DFT results

r2SCAN+rVV10 predicts that TiCl₄ adsorbate on the clean (111) surface of palladium (molecular adsorption, coverage 0.95 nm⁻²) has a minimum Ti-Pd distance between adsorbate Ti and surface Pd of 2.27 angstrom, a minimum Cl-Pd distance between adsorbate Cl and surface Pd of 2.42 angstrom and a largest Ti-Cl bond length change, adsorbed minus free molecule of 0.265 angstrom.